According to HSE06+D3(BJ), a sheet of Eu3Bi2S4F4 [I4/mmm] (2 layers) has a theoretical band gap of 0.00 eV. At the HSE level, the (0 0 1) surface of In₂Zr [I4₁/amd] (13.6 Å thin film) shows a theoretical band gap of 0.00 eV.